crystal  space group  method  shear modulus [GPa]  Young's modulus [GPa]
CuZrNS  R-3m  r²SCAN  59  156